Computed values

DFT-PBEsol gives a neutral vacant Al site (site 5 of 7) in rhombohedral Al7P5As2 (space group R3m, rhombohedral) (56-atom cell, from the pure elements) a formation energy E_f of 4.91 eV.
DFT-PBEsol gives a neutral vacant Pd site in monoclinic Ag2PdPt5 (space group C2/m, monoclinic) (32-atom cell, from the pure elements) a formation energy E_f of 0.93 eV.
DFT-PBEsol gives a neutral Ir-on-Ta antisite in ZrTa2Ir2Ga2 (space group R-3m) (28-atom cell, from the pure elements) a formation energy E_f of -0.23 eV.
r²SCAN-L gives a neutral vacant Ru site (14-fold site) in tetragonal Ru3WTa4 (space group I4/mmm, tetragonal) (32-atom cell, from the pure elements) (remark: doubtful: it includes the strain energy of another functional's geometry) a formation energy E_f of 1.77 eV.
DFT-PBEsol predicts that a neutral vacant Al site (next to 9 Al, 1 Co and 4 Ru) in tetragonal Al3CuCo3Ru (space group P4mm, tetragonal) (32-atom cell, from the pure elements) has a formation energy E_f of 2.67 eV.
r²SCAN+SOC predicts that a neutral Cu-on-In antisite in tetragonal InCuPd2 (space group I4/mmm, tetragonal) (32-atom cell, from the pure elements) (remark: doubtful: it includes the strain energy of another functional's geometry) has a formation energy E_f of 1.24 eV.
LAK predicts that a neutral vacant Si site (site 4 of 9) in monoclinic Ge7Si9 (space group Cm, monoclinic) (48-atom cell, Ge-rich) (remark: doubtful: it includes the strain energy of another functional's geometry) has a formation energy E_f of 4.26 eV.
MACE-MPA-0+D3(BJ) (machine-learned potential) gives a neutral vacant Ba site in monoclinic InAgBaP2 (space group C2/m, monoclinic) (30-atom cell, from the pure elements) a formation energy E_f of 3.44 eV.
DFT (LDA) gives neutral interstitial Ge in tetragonal Ge3Si2 (space group I4_1/amd, tetragonal) (30-atom cell, Ge-rich) (remark: doubtful: it includes the strain energy of another functional's geometry) a formation energy E_f of 3.08 eV.
optPBE-vdW gives a neutral La-on-Zn antisite (4-fold site) in tetragonal Zn3LaSi (space group I4mm, tetragonal) (25-atom cell, from the pure elements) (remark: doubtful: it includes the strain energy of another functional's geometry) a formation energy E_f of 2.31 eV.
PET-OMat-S (machine-learned potential) predicts that a neutral Au-on-Se antisite in tetragonal AuCs5O2Se (space group P4/mmm, tetragonal) (36-atom cell, from the pure elements) has a formation energy E_f of 2.53 eV.
r²SCAN+D3(BJ)-ATM predicts that a neutral In-on-Al antisite in In3AlN4 (space group Pmn21) (32-atom cell, from the pure elements) has a formation energy E_f of 2.59 eV.
MACE-MPA-0 (machine-learned potential) gives a neutral In-on-Pt antisite (site 2 of 3) in tetragonal InPt4La2Si3 (space group P-4m2, tetragonal) (30-atom cell, from the pure elements) a formation energy E_f of 1.77 eV.
DFT-HSE06 predicts that a neutral vacant Ru site (9-fold site) in tetragonal Ru4NbY3 (space group P4/mmm, tetragonal) (32-atom cell, from the pure elements) (remark: doubtful: it includes the strain energy of another functional's geometry) has a formation energy E_f of 2.38 eV.
DFT-PBEsol predicts that a neutral P vacancy (site 4 of 4) in In6P4AsSb (space group C2) (36-atom cell, from the pure elements) has a formation energy E_f of 1.83 eV.
DFT-HSE06 predicts that a neutral Zr interstitial in Zr2Ga (space group P63/mmc) (36-atom cell, Ga-rich) (remark: doubtful: it includes the strain energy of another functional's geometry) has a formation energy E_f of 5.35 eV.